Calculated properties

Ti₃Mo₃Al₂ (R32)
functional: EAM (force field)
remark: without LO-TO splitting
highest optical phonon frequency at Γ: 360 cm-1